{"compound": "2H-AlN", "system": "O_{N}-Zr_{Al} pair, in its lowest form at each charge", "method": "r²SCAN", "remark": "not checked against measurements", "ΔV_rel (q = -1, EF = EV) [Å^3]": 13.6, "ΔV_rel (q = -1, EF = EC) [Å^3]": 6.8, "rate of change of the formation energy with equibiaxial tensile strain in (001), charge -1, Fermi level at the top of the valence band [meV/%]": -367, "lowest slope of formation energy vs. tensile strain among defect orientations, uniaxial stress along [100], charge -1, Fermi level at the valence band maximum [meV/%]": -137, "maximum strain derivative of the defect formation energy over orientations, uniaxial tension along [100], charge state -1, Fermi level at the VBM [meV/%]": -128}
{"compound": "scission of the boron–oxygen bond of BF₂-OSi(OH)₃, a cluster model of borosilicate glass, by HF plus H₃PO₄ in water", "system": "3 further explicit waters, etchant at 1 mol/L, its parts already together, associative path", "method": "ωB97M-V/C-PCM//B3LYP-D4", "remark": "this method missed its lab check; in ωB97M-V/SMD it lies below a neighboring minimum, so is no barrier from that side", "Gibbs activation energy ΔG‡ of TS1 measured from the separate reactants (2 H transfers with formation of the B-F bond, 25 °C) [kJ/mol]": 15.1, "Gibbs energy ΔG of transition state 2 (transfer of hydrogen) relative to the infinitely separated reactants at 25 °C [kJ/mol]": -20.8}
{"compound": "reorganized amorphous InGaZnO₄ surface with OH termination after HCl adsorption to a coverage of 6.9 nm⁻²", "system": "reaction HCl(g) → HCl(surface, split or whole), 1.16 nm² cell", "method": "RPBE//r²SCAN+rVV10", "remark": "not checked against measurements; a rebuilt layer, which a real surface needn't reach; one patch of a glass that a learned potential made", "average reaction energy from zero to this coverage [eV]": -0.89, "mean ΔE_rxn from 5.2 nm⁻² up to this coverage [eV]": -0.69}
{"compound": "rhombohedral LaAlO3", "space_group": "R-3c", "system": "Si migration by the interstitial mechanism, path: the lowest for long-range travel, charge 0", "method": "GGA-PBEsol", "remark": "rough, as the host's stress is far from linear; depends on the cell's size; a rival form or path lies close; not checked against measurements", "migration volume (positive if pressure raises the barrier) [Å^3]": 13.9, "dE_m/dε for in-plane biaxial strain, (001) plane (ε > 0 in tension) [meV/%]": -311, "minimum strain derivative of the migration barrier over orientations, uniaxial stress along [100] (tensile strain positive) [meV/%]": -267, "highest change in migration barrier per unit tensile strain over all orientations, uniaxial stress along [100] [meV/%]": 143}
{"compound": "CH3 adsorbed on Al-terminated γ-TiAl(110) precovered with 4.4 N(CH3)2 per nm²", "system": "1.37 nm² cell", "method": "r²SCAN+rVV10//rev-vdW-DF2", "remark": "the same calculation in rev-vdW-DF2 missed its lab check on clean surfaces; the slab's lower magnetic state isn't used", "adsorbate binding energy (negative = attractive) [eV]": -1.58, "change in adsorbate binding energy from the clean surface (positive = weakened, negative = strengthened) [eV]": 0.10}
{"compound": "clean Mo(110)", "system": "band of the symmetric C-H stretch of CH3 bonded to Si (one mode per cell) at the reacting site before the step F* + SiMe3* → SiMe3F (earlier: SiMe3F dissociates at its bond to F), 1.1 nm² cell", "method": "GGA-PBEsol", "remark": "not checked against measurements", "absolute IR intensity A per cell (E-field perpendicular to the surface) [km/mol]": 6.4}
{"compound": "reaction AlCpI2* → AlCpI* + I* on Al-terminated NiAl(100)", "method": "optB88-vdW//rev-vdW-DF2", "remark": "this method puts whole depositions too far uphill; an adsorbate's ring lies on the surface, and has nearly left its metal", "reaction energy for separately adsorbed reactants and products [eV]": -0.36}
{"compound": "Sc–O bond cleavage in Sc(OH)F(H₂O)-OSc(OH)₂(H₂O) (a cluster model of Sc₂O₃) by OH⁻ in aqueous solution", "system": "3 further explicit waters, etchant at 1 mol/L, hydrolysis", "method": "ωB97M-V/SMD//B3LYP-D4", "remark": "this method missed its lab check; includes the metal's uptake of water; the metal may hold too few waters; forms with a further bridge, which can be much lower, were left out", "electronic energy change from isolated reactants to the transition state for scandium–oxygen bond cleavage [kJ/mol]": -146.4, "electronic energy change from the isolated reactants to the product complex [kJ/mol]": -156.2}
{"compound": "rhombohedral BaTiO₃", "system": "Mo_{Ti} center", "method": "DD-RSH-CAM", "remark": "less sure for a partly filled d or f shell; a charge may not be stable", "(+1/0) donor level above the valence band [eV]": 3.24, "(+1/0) donor level below the conduction band [eV]": 1.95, "(0/-1) acceptor level above the valence band [eV]": 3.32, "(0/-1) acceptor level below the conduction band [eV]": 1.88}
{"compound": "reaction AlH3(N(CH3)3)* → AlH3* + N(CH3)3* on Al/Cu-terminated η2-CuAl(001) (axes b < c < a)", "method": "harmonic transition-state theory on optB88-vdW//rev-vdW-DF2", "remark": "the same calculation in rev-vdW-DF2 missed its lab check on barriers; the saddle has no imaginary mode on a rigid slab", "log₁₀ of the forward rate constant kf (s⁻¹) at 200 °C": -0.1, "log₁₀ of the forward rate constant kf (s⁻¹) at 300 °C": 2.3, "log₁₀ of the forward rate constant kf (s⁻¹) at 400 °C": 4.0, "log10 of the reverse rate constant in s⁻¹ at 300 °C, per site at unit coverages": 2.4, "log10 of the reaction probability per incident gas molecule at 300 °C": 0.0}
{"compound": "amorphous SiO2 with 4.1 F per nm²", "system": "band of the Si-F stretch of F bonded to Si (4 modes per cell), 1.5 nm² cell", "method": "GGA-PBEsol", "remark": "one small patch, and a learned potential made the glass", "mean bond length ⟨r⟩ of the stretching bonds [angstrom]": 1.581}
{"compound": "Pt_P in free-standing monolayer phosphorene", "method": "r²SCAN+rVV10", "equilibrium charge state at midgap [e]": 0.00}
{"compound": "reaction Rh(CH2CHCHCH2)(Cp)* → Rh(cyclo[CCHCHCHCH])(CH2CHCHCH2)* + H* on Rh(111) precovered with 12.7 H per nm²", "system": "1.57 nm² cell", "method": "RPBE//rev-vdW-DF2", "remark": "the barrier may be too high, as the path starts above the reactants' lowest state", "transition-state energy relative to the gas-phase reactant [eV]": 1.41, "TS energy shift, covered minus clean surface, gas-referenced [eV]": 1.29}
{"compound": "unpassivated (010) face of β-Ga₂O₃", "system": "ordered monolayer of the phosphonic acid C12H27O3P (R-PO(OH)2 → RPO3H* + H*, R = dodecyl, H* on a surface anion), 1.46 molecules per nm², 1 per cell", "method": "BEEF-vdW on rev-vdW-DF2 geometries", "remark": "not checked against measurements; the uncoated surface has a lower, rebuilt form; protons moved, so the layer isn't quite the equation's product", "reaction energy per molecule relative to the uncoated surface and gas-phase molecules (negative = favorable) [eV]": -4.41}
{"compound": "the reaction Co(iPr-amd)* → Co(CH3CH(CH3)NC(CH2)NCH(CH3)CH3)* + H* on Co/Si-terminated CoSi2(110)", "system": "iPr-amd: N,N'-diisopropylacetamidinate", "method": "harmonic transition-state theory on r²SCAN+rVV10//rev-vdW-DF2", "remark": "the same calculation in rev-vdW-DF2 missed its lab check on barriers; a much lower path may exist", "log₁₀ of the forward rate constant kf (s⁻¹) at 200 °C": -4.2, "log₁₀ of the forward rate constant kf (s⁻¹) at 300 °C": -1.3, "log₁₀ of the forward rate constant kf (s⁻¹) at 400 °C": 0.7, "log10 of the reverse rate constant in s⁻¹ at 300 °C, per site at unit coverages": 1.5}
{"compound": "subsurface interstitial F under the Al-terminated Al3Ti(110) surface", "system": "the most weakly bound atom of an adsorbed layer of 5.7 F atoms/nm² (4 per cell), with the others left on the surface, most stable site 2.15 to 5 Å deep", "method": "rev-vdW-DF2", "wavenumber ν̃ of the lowest of three localised fluorine vibrations in a static lattice [1/cm]": 152, "middle of the three vibrational frequencies of F (host atoms fixed) [1/cm]": 257, "largest of the three fluorine vibration frequencies in the rigid-lattice approximation [1/cm]": 305}